Calculated properties

| formula | space group | theory | result |
|---|---|---|---|
| Rb4SSe | R-3m | PET-MAD-S 1.6 (machine-learned potential) | C<sub>44</sub> 8.19 GPa; ν (Hill average) 0.305; v<sub>L</sub> (polycrystal) 2.899 km/s; transverse acoustic velocity v<sub>T</sub> in polycrystalline form 1.537 km/s; Debye temperature from elastic constants 148.3 K |
| Rb2AuBr4 | P4/mmm | PET-OMAD-S (machine-learned potential) | C<sub>44</sub> 6.74 GPa; highest phonon frequency at q = 0 for the cell used in the calculation 187.6 1/cm; ν (Hill average) 0.244; v<sub>L</sub> (polycrystal) 2.133 km/s; transverse acoustic velocity v<sub>T</sub> in polycrystalline form 1.242 km/s; Debye temperature from elastic constants 124.0 K |
| LaYRu<sub>2</sub>Si<sub>2</sub> | P4mm, #99 | SevenNet-0 (machine-learned potential) | C<sub>44</sub> 21.36 GPa; ν (Hill average) 0.311 |
| Fe<sub>4</sub>NiAl<sub>5</sub> | P4/mmm, #123 | MACE-MPA-0 (machine-learned potential) | C<sub>44</sub> 138.0 GPa; ν (Hill average) 0.246; v<sub>L</sub> (polycrystal) 6.856 km/s; transverse acoustic velocity v<sub>T</sub> in polycrystalline form 3.978 km/s; Debye temperature from elastic constants 578.7 K |
| Ti3Ag3S8 | R-3m | PET-MAD-S 1.6 (machine-learned potential) | C<sub>44</sub> 5.62 GPa; highest phonon frequency at q = 0 for the cell used in the calculation 359.5 1/cm; ν (Hill average) 0.421 |
| Ag<sub>2</sub>Pt<sub>3</sub>Cu<sub>3</sub> | R-3m, #166 | PET-OMat-S (machine-learned potential) | C<sub>44</sub> 45.18 GPa; highest phonon frequency at q = 0 for the cell used in the calculation 231.6 1/cm; formation energy referenced to the R-3m phases of Pt<sub>5</sub>Cu<sub>3</sub> and Ag<sub>5</sub>Cu<sub>3</sub> 17.31 meV/atom; ν (Hill average) 0.349; v<sub>L</sub> (polycrystal) 4.068 km/s; transverse acoustic velocity v<sub>T</sub> in polycrystalline form 1.960 km/s |
| MgYNi<sub>2</sub>Si<sub>2</sub> | P-3m1, #164 | MACE-MPA-0 (machine-learned potential) | C<sub>44</sub> 52.59 GPa; ν (Hill average) 0.248; v<sub>L</sub> (polycrystal) 6.120 km/s; transverse acoustic velocity v<sub>T</sub> in polycrystalline form 3.544 km/s; Debye temperature from elastic constants 466.3 K |
| Li<sub>3</sub>CuCl<sub>4</sub> | R3m, #160 | MACE-MPA-0 (machine-learned potential) | C<sub>44</sub> 7.66 GPa; ν (Hill average) 0.341; v<sub>L</sub> (polycrystal) 4.166 km/s; transverse acoustic velocity v<sub>T</sub> in polycrystalline form 2.047 km/s; Debye temperature from elastic constants 247.1 K |